First-principles data

NaMoCl6 (R-3) was studied in PBEsol, where its formation energy per atom equals -1.11 eV/atom. Within PBEsol+D3(BJ), Hg$_3$ZnS$_2$Te$_2$ (Pmm2, orthorhombic) (remark: doubtful: it includes the strain energy of another functional's geometry) is found to have a formation energy per atom of -0.19 eV/atom. Within HSE06, PdAuIn$_2$ (Fm$\bar{3}$m, cubic) (remark: doubtful: it includes the strain energy of another functional's geometry) is found to have a formation energy per atom of -0.41 eV/atom. In$_3$Al$_2$As$_3$Sb$_2$ (R3m, rhombohedral) was studied in r2SCAN+SOC, where its formation energy per atom equals -0.34 eV/atom. Within PET-MAD-S 1.6 (machine-learned potential), LiCuHgPbTe$_4$ (I$\bar{4}$, tetragonal) is found to have a formation energy per atom of -0.35 eV/atom. Ti3Ir2Pd (P4/mmm) was studied in r2SCAN-L (remark: doubtful: it includes the strain energy of another functional's geometry), where its formation energy per atom equals -0.75 eV/atom. Pb5SnSe3Te3 (P3m1) was studied in PBEsol, where its formation energy per atom equals -0.43 eV/atom. Sr$_2$PbSiCl$_2$ (C2/c, monoclinic) was studied in HSE06, where its formation energy per atom equals -1.29 eV/atom. Pd$_5$Hf (Cmmm, orthorhombic) was studied in r2SCAN, where its formation energy per atom equals -0.65 eV/atom. Within PET-OMat-S (machine-learned potential), K$_2$YBiSe$_2$S$_2$ (P2/m, monoclinic) is found to have a formation energy per atom of -1.32 eV/atom. Within rSCAN, Cu$_2$ZnHfS$_4$ (I$\bar{4}$2m, tetragonal) (remark: doubtful: it includes the strain energy of another functional's geometry) is found to have a formation energy per atom of -0.96 eV/atom. Within optB88-vdW, Sr3AlO4F (I4/mcm) (remark: doubtful: it includes the strain energy of another functional's geometry) is found to have a formation energy per atom of -3.43 eV/atom. Ag$_2$SiSe$_2$Te (Cmc2$_1$, orthorhombic) was studied in PBEsol, where its formation energy per atom equals -0.15 eV/atom. Within MACE-MPA-0 (machine-learned potential), YSc$_2$InN$_4$ (I$\bar{4}$m2, tetragonal) is found to have a formation energy per atom of -1.31 eV/atom. Within PBEsol, Cd$_2$ZnSeSTe (C2, monoclinic) is found to have a formation energy per atom of -0.53 eV/atom. Sc$_2$Se$_2$Te (R$\bar{3}$m, rhombohedral) was studied in LDA, where its formation energy per atom equals -1.55 eV/atom.